Formula & Symmetry & Theory & Result \\
\hline
K5ThF9 & Cmc21 & DFT-r2SCAN & V$_{zz}$(Th) -16.9 ×10²¹ V/m²; EFG asymmetry parameter η at the Th site 0.49; Th quadrupolar coupling constant C$_{Q}$ (absolute value) 1271 MHz; highest Th NQR frequency 366 MHz \\
BaPd2InSi & P4/nmm & DFT-r2SCAN & V$_{zz}$(Ba) 3.35 ×10²¹ V/m²; EFG asymmetry parameter η at the Ba site 0.00; Ba quadrupolar coupling constant C$_{Q}$ (absolute value) 19.1 MHz; highest Ba NQR frequency 9.55 MHz; V$_{zz}$(In) -4.12 ×10²¹ V/m²; EFG asymmetry parameter η at the In site 0.00 \\
K$_{2}$NiBr$_{2}$Cl$_{4}$ & I4/mmm & r²SCAN+U+rVV10 & V$_{zz}$(K) 0.168 ×10²¹ V/m²; EFG asymmetry parameter η at the K site 0.00; K quadrupolar coupling constant C$_{Q}$ (absolute value) 0.244 MHz; highest K NQR frequency 0.122 MHz; V$_{zz}$(Ni) -1.25 ×10²¹ V/m²; EFG asymmetry parameter η at the Ni site 0.00 \\
LaPt2Zn3 & P6/mmm & DFT-r2SCAN & V$_{zz}$(La) 26.3 ×10²¹ V/m²; EFG asymmetry parameter η at the La site 0.00; La quadrupolar coupling constant C$_{Q}$ (absolute value) 131 MHz; highest La NQR frequency 28.1 MHz; V$_{zz}$(Zn) 8.16 ×10²¹ V/m²; EFG asymmetry parameter η at the Zn site 0.59 \\
Ac$_{4}$Ni$_{3}$FeO$_{12}$ & P-1 & r²SCAN+U & V$_{zz}$(Fe) 0.55 ×10²¹ V/m²; EFG asymmetry parameter η at the Fe site 0.03 \\
VCrCoIr & Pmmm & DFT-r2SCAN & V$_{zz}$(V) -1.47 ×10²¹ V/m²; EFG asymmetry parameter η at the V site 0.62; V quadrupolar coupling constant C$_{Q}$ (absolute value) 1.85 MHz; highest V NQR frequency 0.380 MHz; V$_{zz}$(Cr) -2.17 ×10²¹ V/m²; EFG asymmetry parameter η at the Cr site 0.94 \\
MoNi$_{6}$Zn & P4/mmm & DFT-r2SCAN & V$_{zz}$(Mo) 3.06 ×10²¹ V/m²; EFG asymmetry parameter η at the Mo site 0.00; Mo quadrupolar coupling constant C$_{Q}$ (absolute value) 1.63 MHz; highest Mo NQR frequency 0.488 MHz; V$_{zz}$(Zn) 0.71 ×10²¹ V/m²; EFG asymmetry parameter η at the Zn site 0.00 \\
RuTe2 & Pa-3 & DFT-r2SCAN & V$_{zz}$(Ru) -6.27 ×10²¹ V/m²; EFG asymmetry parameter η at the Ru site 0.00; Ru quadrupolar coupling constant C$_{Q}$ (absolute value) 69.7 MHz; highest Ru NQR frequency 20.9 MHz; V$_{zz}$(Te) 34.9 ×10²¹ V/m²; EFG asymmetry parameter η at the Te site 0.00 \\
CsLiThSe$_{3}$ & Cmcm & r²SCAN+rVV10 & V$_{zz}$(Cs) 4.96 ×10²¹ V/m²; EFG asymmetry parameter η at the Cs site 0.07; Cs quadrupolar coupling constant C$_{Q}$ (absolute value) 0.411 MHz; highest Cs NQR frequency 0.088 MHz; V$_{zz}$(Li) -0.051 ×10²¹ V/m²; EFG asymmetry parameter η at the Li site 0.92 \\
hexagonal AlLa3MnSe7 & #173 & r²SCAN+rVV10 & V$_{zz}$(La) 8.64 ×10²¹ V/m²; EFG asymmetry parameter η at the La site 0.93; La quadrupolar coupling constant C$_{Q}$ (absolute value) 43.0 MHz; highest La NQR frequency 8.35 MHz; V$_{zz}$(Mn) -0.38 ×10²¹ V/m²; EFG asymmetry parameter η at the Mn site 0.00 \\
La$_{3}$Ga$_{3}$Si$_{2}$ & Cmcm & DFT-r2SCAN & V$_{zz}$(Si) -3.06 ×10²¹ V/m²; EFG asymmetry parameter η at the Si site 0.44 \\
BaAuAl2Ge & I4mm & DFT-r2SCAN & V$_{zz}$(Ba) 5.70 ×10²¹ V/m²; EFG asymmetry parameter η at the Ba site 0.00; Ba quadrupolar coupling constant C$_{Q}$ (absolute value) 32.5 MHz; highest Ba NQR frequency 16.3 MHz; V$_{zz}$(Al) 2.20 ×10²¹ V/m²; EFG asymmetry parameter η at the Al site 0.32 \\
V$_{4}$Ru$_{4}$Rh$_{5}$ & I4/m & DFT-r2SCAN & V$_{zz}$(V) -0.80 ×10²¹ V/m²; EFG asymmetry parameter η at the V site 0.34; V quadrupolar coupling constant C$_{Q}$ (absolute value) 1.00 MHz; highest V NQR frequency 0.213 MHz; V$_{zz}$(Ru) -2.07 ×10²¹ V/m²; EFG asymmetry parameter η at the Ru site 0.94 \\
VSnSb & Fddd & DFT-r2SCAN & V$_{zz}$(V) -2.91 ×10²¹ V/m²; EFG asymmetry parameter η at the V site 0.05; V quadrupolar coupling constant C$_{Q}$ (absolute value) 3.66 MHz; highest V NQR frequency 0.784 MHz; V$_{zz}$(Sn) -14.5 ×10²¹ V/m²; EFG asymmetry parameter η at the Sn site 0.43 \\
PdSb$_{2}$S$_{4}$ & P2$_{1}$/c & r²SCAN+rVV10 & V$_{zz}$(Sb) -22.6 ×10²¹ V/m²; EFG asymmetry parameter η at the Sb site 0.44; Sb quadrupolar coupling constant C$_{Q}$ (absolute value) 296 MHz; highest Sb NQR frequency 85.8 MHz \\
KLiCuI$_{3}$ & P2$_{1}$/m & r²SCAN+rVV10 & V$_{zz}$(K) -0.84 ×10²¹ V/m²; EFG asymmetry parameter η at the K site 0.76; K quadrupolar coupling constant C$_{Q}$ (absolute value) 1.22 MHz; highest K NQR frequency 0.666 MHz; V$_{zz}$(Li) 0.02 ×10²¹ V/m²; EFG asymmetry parameter η at the Li site 0.12 \\
NbRu$_{2}$Zn & P4/mmm & DFT-r2SCAN & V$_{zz}$(Nb) -2.27 ×10²¹ V/m²; EFG asymmetry parameter η at the Nb site 0.00; Nb quadrupolar coupling constant C$_{Q}$ (absolute value) 17.6 MHz; highest Nb NQR frequency 2.93 MHz; V$_{zz}$(Ru) -7.65 ×10²¹ V/m²; EFG asymmetry parameter η at the Ru site 0.11 \\
Hf3CTe & Cmcm & DFT-r2SCAN & V$_{zz}$(C) -0.72 ×10²¹ V/m²; EFG asymmetry parameter η at the C site 0.06; V$_{zz}$(Te) -14.4 ×10²¹ V/m²; EFG asymmetry parameter η at the Te site 0.33 \\
La$_{5}$Se$_{5}$S & C2/m & r²SCAN+rVV10 & V$_{zz}$(S) 0.87 ×10²¹ V/m²; EFG asymmetry parameter η at the S site 0.87; S quadrupolar coupling constant C$_{Q}$ (absolute value) 1.46 MHz; highest S NQR frequency 0.815 MHz \\
Ba$_{2}$GaTiSe$_{5}$ & Cmc2$_{1}$ & r²SCAN+rVV10 & V$_{zz}$(Ga) -4.11 ×10²¹ V/m²; EFG asymmetry parameter η at the Ga site 0.52; Ga quadrupolar coupling constant C$_{Q}$ (absolute value) 17.0 MHz; highest Ga NQR frequency 8.87 MHz; V$_{zz}$(Ti) 5.92 ×10²¹ V/m²; EFG asymmetry parameter η at the Ti site 0.18 \\
Zr$_{2}$CuN & Cmcm & DFT-r2SCAN & V$_{zz}$(Cu) 3.82 ×10²¹ V/m²; EFG asymmetry parameter η at the Cu site 0.58; Cu quadrupolar coupling constant C$_{Q}$ (absolute value) 20.3 MHz; highest Cu NQR frequency 10.7 MHz; V$_{zz}$(N) -0.96 ×10²¹ V/m²; EFG asymmetry parameter η at the N site 0.51 \\
Hf$_{10}$AgSb$_{5}$ & I422 & DFT-r2SCAN & V$_{zz}$(Ag) 7.91 ×10²¹ V/m²; EFG asymmetry parameter η at the Ag site 0.00 \\
AcInIO$_{6}$ & P312 & DFT-r2SCAN & V$_{zz}$(In) 5.58 ×10²¹ V/m²; EFG asymmetry parameter η at the In site 0.00; In quadrupolar coupling constant C$_{Q}$ (absolute value) 104 MHz; highest In NQR frequency 17.4 MHz; V$_{zz}$(Ac) -15.8 ×10²¹ V/m²; EFG asymmetry parameter η at the Ac site 0.00 \\
Nb$_{6}$VAl & Cmmm & DFT-r2SCAN & V$_{zz}$(V) 3.25 ×10²¹ V/m²; EFG asymmetry parameter η at the V site 0.30; V quadrupolar coupling constant C$_{Q}$ (absolute value) 4.09 MHz; highest V NQR frequency 0.868 MHz; V$_{zz}$(Al) -1.00 ×10²¹ V/m²; EFG asymmetry parameter η at the Al site 0.10 \\